* orthorhombic PbSi4C (space group No. 44), -3.6% uniaxial deformation along [010]: PBEsol (remark: without LO-TO splitting) top zone-centre optical mode 638 cm⁻¹
* tetragonal Cs2Ca2SbBi (space group No. 99): PBEsol calculated energy band gap 1.41 eV
* YInO3 (space group Pnma), +1.6% biaxial strain in the (010) plane: DD-r²SCANH calculated lowest direct bandgap 5.205 eV
* orthorhombic AlPS4 (aluminum thiophosphate) (space group No. 23): MGGAC calculated lowest direct bandgap 3.539 eV
* tetragonal iron nickel germanide (FeNi4Ge3) (space group No. 123): PBEsol volume per atom 12.1 Å³ per atom
* CuTlGeS4 (space group I-4): PET-OMat-S (machine-learned potential) volume per atom 23.9 Å³ per atom
* orthorhombic ZnGeO3 (zinc metagermanate) (space group No. 38): PBEsol (remark: without LO-TO splitting) top zone-centre optical mode 821 cm⁻¹
* tetragonal CaNiGeSi2 (space group No. 107): HSE06 (remark: without LO-TO splitting) top zone-centre optical mode 342 cm⁻¹